formula	space group	system	method	calculated widest gap near the Fermi level [eV]	calculated gap between filled and empty levels [eV]	measured
Na2In2SiS6	Cc	Se substituting for S (site 1 of 6), 1 in 24	HSE06	3.475	3.475	undoped Na2In2SiS6 (monoclinic, Cc): band gap = 3.27 eV
magnesium methanide	Fm-3m	point defect Te_{Mg}, 1 in 32	evGW@r²SCAN	0.746	0.746	-